Formula, Case, Method, Remark, "Al 2p3/2 BE (vs. E_vac of the adsorbate-free surface, one-point calibration to experiment) [eV]"
bare α-Al2O3(0001), "surface Al atom (bonded to 3 O, and to C of the adsorbate; 0.3 Å above the adsorbate-free surface's top heavy atom) beside reacted AlMe2(OiPr) (split into C4H10AlO (on Al and O) and CH3 (on Al)), coverage 0.73 per nm²", r2SCAN ΔSCF on r2SCAN+rVV10 geometries, "its lab check passed, but had no case like this; its calibration, in a metal, may not carry over; other products may be lower", 79.28